DFT results

Crystal; Space group; Theory; Shear modulus (Hill average) [GPa]; Young's modulus (Hill average) [GPa]; Elastic constant C11 [GPa]; Elastic constant C12 [GPa]; Elastic constant C13 [GPa]; Elastic constant C33 [GPa]
Ni4ZnO8; No. 166; CHGNet 0.3.0 (machine-learned potential); 31.66; 82.72; 156.9; 55.76; 36.48; 95.23